Calculated properties

HSE06 hybrid DFT run on trigonal CsFe3O6 in #149 finished: band gap by HSE06 = 2.08 eV
HSE06 hybrid DFT run on rhombohedral KMn2Cd2As3 in #160 finished: band gap by HSE06 = 0.22 eV
HSE06 hybrid DFT run on monoclinic Sr5Mn3As2F10 in #8 finished: band gap by HSE06 = 1.58 eV
HSE06 hybrid DFT run on rhombohedral FeAlF6 in #148 finished: band gap by HSE06 = 5.62 eV